DFT results

[GGA-PBE] CdSiO2 (P-6m2, No. 187): density of states within about 0.2 eV of the Fermi energy = 0.055 states/eV per atom
[rigid-ion Morse (force field)] ordered Sn0.5Ge0.5O2 (P2_1/c, No. 14): V/N = 11 Å3/atom
[GFN1-xTB (tight binding)] ZrGeSi4N8 (Pm), -3.6% biaxial strain in the (001) plane: V/N = 11 Å3/atom
[r²SCAN] LuNi2Si2 (I4/mmm), on the lattice of LuPt2Si2: density of states within about 0.2 eV of the Fermi energy = 0.598 states/eV per atom
[MS2] BiSbTe3, sheet: calculated Eg^dir = 1.083 eV
[r²SCAN] Co3Ni2Cu3Al8 (Pmm2, No. 25), at 5 GPa: net spin moment = 0.1 μB/atom
[r²SCAN] Sr2Pd4As2SbP (P4mm, No. 99), biaxial ε∥ = +2.4%, (100) plane: lattice parameter c = 10.76 Å, D_calc = 7.187 g/cm3, mean nearest-neighbour (NN) spacing = 2.696 Å, minimum first-shell coordination distance d_min of Sb = 2.669 Å, largest Sb–ligand distance in the first coordination shell = 2.822 Å, perpendicular strain ε⊥ along the (100) normal = -1.822 %
[PET-OMat-S (machine-learned potential)] WGeSi (I4mm), -1.2% uniaxial strain along [110]: V/N = 14 Å3/atom
[GGA-PBEsol] NaAgNb2O6 (R3, No. 146): V/N = 12 Å3/atom
[MACE-MPA-0 (machine-learned potential)] CrZrCN (P4/mmm) (remark: without LO-TO splitting): highest optical phonon frequency at Γ = 549 cm⁻¹
[HSE] Al3NP2 (P3m1, No. 156): calculated band gap = 0.9 eV
[rev-vdW-DF2] CrFeI4 (Cm, No. 8): net spin moment = 1.3 μB/atom
[GGA-PBEsol] ordered Ta0.75Nb0.25C (Cmmm, No. 65), biaxial ε∥ = +1%, (001) plane: cell parameter a = 6.347 Å, length of lattice vector b = 8.965 Å, lattice parameter c = 3.126 Å, D_calc = 12.77 g/cm3, mean nearest-neighbour (NN) spacing = 2.225 Å, minimum first-shell coordination distance d_min of Nb = 2.236 Å
[GGA-PBE] K4SbNbO6 (P3, No. 143) (remark: doubtful): directional harmonic mean hole mass ⟨1/mh*⟩⁻¹ = 6.628 m0
[PET-OMat-S (machine-learned potential)] Y2AuAgSb4 (P-4m2, No. 115): incompressibility = 67 GPa
[r²SCAN] ZrTiN2 (P4/mmm): density of states within about 0.2 eV of the Fermi energy = 0.420 states/eV per atom, average vF = 7.235 10⁵ m/s, energy relative to the C2/m phase = 24.43 meV/atom
[rSCAN] TaMo3N4 (P2/m, No. 10): density of states within about 0.2 eV of the Fermi energy = 0.463 states/eV per atom
[GGA-PBE] Fe2Co2PtNi (P4mm): net spin moment = 1.7 μB/atom
[GGA-PBE] CuFeSe2 (P3m1, No. 156): density of states within about 0.2 eV of the Fermi energy = 1.049 states/eV per atom, average vF = 1.933 10⁵ m/s, spin polarization near the Fermi level = -36.14 %, maximum site-projected spin moment = 3.168 Bohr magnetons
[AM05] Pt5TlAs (P4/mmm): V/N = 16 Å3/atom
[r²SCAN] SrNbO3 (Pm-3m, No. 221): electronic density of states at the Fermi level N(EF) = 0.247 states/eV per atom
[PET-MAD-S 1.6 (machine-learned potential)] ZrTi3V2N6 (Pmm2, No. 25): V/N = 10 Å3/atom
[r²SCAN] NbZr2O6 (P-3m1, No. 164), ε_biax = +3.6% in the (0001) plane, all other strains zero: mean nearest-neighbour (NN) spacing = 2.209 Å, minimum first-shell coordination distance d_min of Zr = 2.235 Å, largest Zr–ligand distance in the first coordination shell = 2.261 Å
[GGA-PBEsol] BiTiO3 (R-3c, No. 167): V/N = 12 Å3/atom